DFT results

With HSEsol, we obtain for Bi2RuAlO6 (bismuth ruthenium aluminum oxide) [#148] (biaxial ε∥ = +1.5%, (0001) plane) a net magnetic moment of 0.10 μB/atom.

Calculations on Pt2AgCu3Al2 intermetallic [#160] with PBEsol yield a volume of 13.6 Å³/atom.

With LDA, we obtain for Co3Cu3Al2 intermetallic [#38] (biaxial ε∥ = +1.5%, (001) plane) a net magnetic moment of 0.28 μB/atom.

Calculations on Ba2CrNbO6 (barium chromium niobium oxide) [#225] with BLYP (remark: not the ground state) yield a largest spin moment on one atom of 2.596 μB.

Calculations on Ti3Ru2Pt intermetallic [#123] (at the lattice parameters of Sc3Ru2Pt) with r2SCAN yield a mean distance to the nearest neighbour of 2.774 Å and a mean distance from the Ti site to its 14 nearest neighbours of 2.978 Å.

With HSE06, we obtain for V6Cr2Mo3In intermetallic [#71] (at 12 GPa) a computed band gap of 0.00 eV.

With vdW-DF-cx, we obtain for W4C3 (tungsten carbide) [#166] a density of states within about 0.2 eV of the Fermi level of 0.480 states/eV per atom.

Calculations on PdPtNi6 intermetallic [#187] (ferromagnetic) with LDA (remark: doubtful: it includes the strain energy of another functional's geometry) yield a formation energy of 0.02 eV/atom.